Simulation summary

ReVMnO₇ in R3 by r²SCAN+U → maximum local moment m_max 4.05 μB, J_s 0.00 T, ferromagnetic stabilization energy relative to the lowest competing magnetic order -3.2 meV per magnetic atom
Sr2Mn3O8 in C2/m by r²SCAN+U (remark: the magnetic order is undecided) → maximum local moment m_max 2.66 μB, J_s 0.64 T, ferromagnetic stabilization energy relative to the lowest competing magnetic order 0.0 meV per magnetic atom
andradite (Fe₂Ca₃Si₃O₁₂) by r2SCAN meta-GGA → maximum local moment m_max 3.99 μB, J_s 0.00 T, ferromagnetic stabilization energy relative to the lowest competing magnetic order -10 meV per magnetic atom
WCr₂SbO₈ in P2 by r2SCAN meta-GGA → maximum local moment m_max 2.49 μB, J_s 0.00 T, magnitude of the spin polarization at the Fermi level 0.0 %, ferromagnetic stabilization energy relative to the lowest competing magnetic order -6 meV per magnetic atom
Rb2PtCl5 in P4/mmm by HSEsol → maximum local moment m_max 0.26 μB, J_s 0.02 T
V4FePd5 in P4/m by r2SCAN meta-GGA → maximum local moment m_max 3.17 μB, J_s 0.00 T, magnitude of the spin polarization at the Fermi level 0.0 %, ferromagnetic stabilization energy relative to the lowest competing magnetic order -137.2 meV per magnetic atom
CuSnF6 in P-1 by DFT (PBE) → maximum local moment m_max 0.75 μB, J_s 0.10 T, ferromagnetic stabilization energy relative to the lowest competing magnetic order 0.0 meV per magnetic atom
Fe₂CoS₄ in Fd3̄m by DFT (PBE) → maximum local moment m_max 1.50 μB, J_s 0.15 T, magnitude of the spin polarization at the Fermi level 12 %, ferromagnetic stabilization energy relative to the lowest competing magnetic order -8 meV per magnetic atom
U₂TeSe₂ in Pnma by r²SCAN+rVV10 → maximum local moment m_max 2.68 μB, J_s 0.00 T, magnitude of the spin polarization at the Fermi level 0.0 %, ferromagnetic stabilization energy relative to the lowest competing magnetic order -10 meV per magnetic atom
PtPdMnCr in P4mm by r2SCAN meta-GGA → maximum local moment m_max 4.04 μB, J_s 0.00 T, magnitude of the spin polarization at the Fermi level 0.0 %, ferromagnetic stabilization energy relative to the lowest competing magnetic order -306 meV per magnetic atom
MnP₂O₆ in C2/c by r²SCAN+U → maximum local moment m_max 4.21 μB, J_s 0.00 T, ferromagnetic stabilization energy relative to the lowest competing magnetic order -2 meV per magnetic atom
VNBr₂ in C2/m by HSE06+D3 → maximum local moment m_max 1.98 μB, J_s 0.00 T, ferromagnetic stabilization energy relative to the lowest competing magnetic order -76 meV per magnetic atom